## C$_2$H$_6$Cd [P2$_1$/c], fixed C$_2$H$_6$Zn cell
HSE06+D3(BJ) results
effective mass of electrons: 1.67 m_e

## ordered GeTe$_{0.5}$S$_{1.5}$ [C2]
DFT-r2SCAN results
effective mass of electrons: 0.74 m_e

## GaAlN2 [Cm], -0.75% biaxial strain in the (100) plane
AM05 results
effective mass of electrons: 0.25 m_e

## ZrMo$_2$O$_8$ [P$\bar{3}$m1], under an applied pressure of 6 GPa
SCAN+rVV10 results
remark: doubtful
effective mass of electrons: 0.87 m_e

## Mg$_2$Cd$_2$ZnS$_5$ [Imm2]
vdW-DF-cx results
effective mass of electrons: 0.19 m_e

## KHF$_2$ [P6$_3$/mmc]
DFT-PBEsol results
effective mass of electrons: 0.64 m_e

## C$_2$H$_5$N$_3$O$_3$ [Cc], under an applied pressure of 3 GPa
rVV10 results
effective mass of electrons: 2.27 m_e

## Rb$_2$BaSiSe$_4$ [I$\bar{4}$2m]
DFT-PBEsol results
effective mass of electrons: 0.29 m_e

## Sr$_3$WO$_6$ [C2/m], -1% equibiaxial strain in (010)
MVS results
effective mass of electrons: 0.99 m_e

## HgB$_2$C$_8$N$_8$ [P$\bar{3}$m1], under an applied pressure of 1 GPa
r²SCAN+rVV10 results
effective mass of electrons: 1.24 m_e

## Hf2Sn3S6Se4 [P3m1], at 3 GPa
r²SCAN+rVV10 results
effective mass of electrons: 0.49 m_e

## C$_4$H$_9$P$_7$ [P2$_1$/m]
HSE06+D3(BJ) results
effective mass of electrons: 1.33 m_e

## K$_2$MgCl$_2$I$_2$ [I4/mmm]
DFT (LDA) results
effective mass of electrons: 0.40 m_e

## SrLiTeF [P4/nmm]
DFT-HSE06 results
remark: doubtful
effective mass of electrons: 0.37 m_e

## pyrite-type TiO$_2$ [Pa$\bar{3}$]
MS2 results
effective mass of electrons: 0.81 m_e
observed: TiO2 (anatase, I41/amd): electron mass 1 m_e (single crystal)

## CH$_3$SnNO [Pnma]
r²SCAN+rVV10 results
effective mass of electrons: 1.17 m_e